Computed values

| Crystal | Space group | Functional | Remark | Result |
|---|---|---|---|---|
| AgAlSnTe₄ | I4̄ | DFT (LDA) | - | hole mass (harmonic mean over directions) 0.197 m_e |
| KNaLiAlH6 | F-43m | DFT-r2SCAN | - | hole mass (harmonic mean over directions) 0.646 m_e; highest zone-centre vibration of the computed cell 1593 cm⁻¹ |
| Cs2Ti2O5 | C2/m | DFT-PBEsol | doubtful | hole mass (harmonic mean over directions) 2.356 m_e |
| Na₄BaAs₂ | R3̄m | AM05 | - | hole mass (harmonic mean over directions) 0.608 m_e |
| FrKBr₂ | R3̄m | vdW-DF2 | - | hole mass (harmonic mean over directions) 1.330 m_e |
| Li₂ReBr₄Cl₂ | P1̄ | optB86b-vdW | not the ground state; doubtful | hole mass (harmonic mean over directions) 1.913 m_e |
| MgCu2SiO3Se | Cm | DFT-r2SCAN | doubtful | hole mass (harmonic mean over directions) 1.264 m_e |
| RbMg₄P₂Bi | R3̄m | optB86b-vdW | - | hole mass (harmonic mean over directions) 0.201 m_e |